First-principles data

[PET-OMAD-S (machine-learned potential)] SiC7 (P-43m): shear modulus (Hill average) = 309.9 GPa, Young's modulus (Hill average) = 711.0 GPa, elastic constant C11 = 670.9 GPa, elastic constant C12 = 168.6 GPa, elastic constant C44 = 356.6 GPa
[MACE-MPA-0 (machine-learned potential)] YCo3AlSi (P6_3/mmc): shear modulus (Hill average) = 74.79 GPa, Young's modulus (Hill average) = 191.0 GPa, elastic constant C11 = 231.4 GPa, elastic constant C12 = 86.09 GPa, elastic constant C13 = 102.1 GPa, elastic constant C33 = 241.7 GPa
[MACE-MPA-0 (machine-learned potential)] Pb2TiNbO6 (Amm2) (remark: doubtful: it relaxed to a cell whose proportions differ from the given one's by over 8%): shear modulus (Hill average) = 36.89 GPa, Young's modulus (Hill average) = 97.20 GPa, Poisson's ratio (Hill average) = 0.317, longitudinal speed of sound in a polycrystal = 4.285 km/s, transverse speed of sound in a polycrystal = 2.216 km/s, elastic Debye temperature = 303.6 K
[GFN1-xTB (tight binding)] ordered Sn0.375Si0.625 (Pmm2): shear modulus (Hill average) = 27.03 GPa, Young's modulus (Hill average) = 72.37 GPa, Poisson's ratio (Hill average) = 0.339, Vickers hardness (empirical estimate) = 4.082 GPa, longitudinal speed of sound in a polycrystal = 5.232 km/s, transverse speed of sound in a polycrystal = 2.585 km/s
[DFT (PBEsol)] cadmium(II) oxide (CdO) (P4_2/mnm): shear modulus (Hill average) = 13.48 GPa, Young's modulus (Hill average) = 38.54 GPa, elastic constant C11 = 92.48 GPa, elastic constant C12 = 80.40 GPa, elastic constant C13 = 97.39 GPa, elastic constant C33 = 156.1 GPa
[DFT (r2SCAN)] KLaZr2O6 (P4/mmm): shear modulus (Hill average) = 89.30 GPa, Young's modulus (Hill average) = 227.8 GPa, elastic constant C11 = 312.5 GPa, elastic constant C12 = 73.17 GPa, elastic constant C13 = 102.4 GPa
[GFN1-xTB (tight binding)] silicon carbide (SiC) (I2_12_12_1): shear modulus (Hill average) = 85.54 GPa, Young's modulus (Hill average) = 224.3 GPa, Poisson's ratio (Hill average) = 0.311, Vickers hardness (empirical estimate) = 12.92 GPa, longitudinal speed of sound in a polycrystal = 10.40 km/s, transverse speed of sound in a polycrystal = 5.450 km/s; vs experiment: SiC (4-layer polytype, P63mc): Young's modulus 405 GPa (ceramic, mixed 4H/6H, powder with 3.36 wt% O, 3.15 g/cm3); SiC (phase not stated): shear modulus 168 GPa (298 K), Knoop hardness 2480 kgf/mm² (100 g load), longitudinal speed of sound 11.7 km/s (ceramic, armour-grade tile, density 3.155 g/cm3, ultrasonic), transverse speed of sound 7.5 km/s (ceramic, 298 K, hot-pressed); SiC (α, wurtzite, P63mc): Poisson's ratio 0.16
[PET-OMat-S (machine-learned potential)] ordered HgSe0.5Te0.5 (P3m1): shear modulus (Hill average) = 13.13 GPa, Young's modulus (Hill average) = 35.08 GPa, elastic constant C11 = 53.85 GPa, elastic constant C12 = 29.63 GPa, elastic constant C13 = 22.61 GPa, elastic constant C33 = 62.89 GPa
[PET-OMAD-S (machine-learned potential)] ordered In0.625Ga0.375Te (C2): shear modulus (Hill average) = 15.17 GPa, Young's modulus (Hill average) = 37.35 GPa
[SevenNet-l3i5 (machine-learned potential)] AgSbSeTe (P3m1): shear modulus (Hill average) = 5.50 GPa, Young's modulus (Hill average) = 15.96 GPa, elastic constant C11 = 63.88 GPa, elastic constant C12 = 44.61 GPa, elastic constant C13 = 48.56 GPa, elastic constant C33 = 79.58 GPa
[SevenNet-l3i5 (machine-learned potential)] NbW6MoPt4 (Pm): shear modulus (Hill average) = 41.08 GPa, Young's modulus (Hill average) = 117.6 GPa
[PBEsol+D3] NaCsGeBr6 (F-43m) (remark: doubtful): shear modulus (Hill average) = 6.47 GPa, Young's modulus (Hill average) = 17.32 GPa, elastic constant C11 = 35.57 GPa, elastic constant C12 = 9.00 GPa, elastic constant C44 = 3.81 GPa, Poisson's ratio (Hill average) = 0.338